- gaseous Ti(MeCp)H3, name: trihydrido(methylcyclopentadienyl)titanium: ωB97M-V//ωB97X-D3(BJ) Ti 3d share of the extra electron's orbital in the relaxed anion 89 %, C 2p share of the extra electron's orbital in the relaxed anion 6 %, root-mean-square radius of the extra electron's orbital in the relaxed anion 1.2 Å